Simulation summary

formula	case	functional	remark	E_a relative to separately adsorbed reactants [eV]
c-[C(CHO)CHCHCHCH]* + O* → c-[C(CO)CHCHCHCH]* + OH* on Rh(100)	-	r2SCAN+rVV10//rev-vdW-DF2	the same calculation in rev-vdW-DF2 missed its lab check	1.01
reaction Ru(cymene)(chd)* + O* → Ru(cyclo[C(CH(CH3)2)CHCHC(CH2)CHCH])(chd)* + OH* on Ru(0001) precovered with 7.5 O per nm²	1.59 nm² cell, chd: 1,3-cyclohexadiene, cymene: p-cymene	RPBE//rev-vdW-DF2	includes a transfer of charge that depends on the cell, and is probably overstated	2.06
the reaction Cu(P(CH3)3)(acac)* + H* → Cu(P(CH3)3)* + Hacac* on Al-terminated θ-CuAl2(001) precovered with 16.4 H per nm²	1.83 nm² cell, Hacac: acetylacetone (enol), acac: acetylacetonate	rev-vdW-DF2	this method missed its lab check on clean surfaces' barriers; the surface itself rearranges; a bond is so stretched that an adsorbate may be little more than its pieces; the layer rearranges into a higher form than its reference, and a lower one may exist; an adsorbed state may be short-lived; it may split as it lands; the barrier may be far too high, as the path may not begin at the reactant's lowest pose; may include a further rebuilding of the surface; only an estimate, as no saddle converged	2.00
reaction Ir(C2H4)2(acac)* + H* → Ir(C2H4)2* + Hacac* on Ir(211) precovered with 5.5 H per nm²	1.82 nm² cell, Hacac: acetylacetone (enol), acac: acetylacetonate	rev-vdW-DF2	this method missed its lab check on clean surfaces' barriers; the barrier may be too low, as DFT didn't follow the whole path; DFT didn't follow the whole path	0.80
reaction NH3* + O* → NH2* + OH* on Al-terminated D023-ZrAl3(110)	-	RPBE//rev-vdW-DF2	the barrier may be too low, as DFT didn't follow the whole path	0.74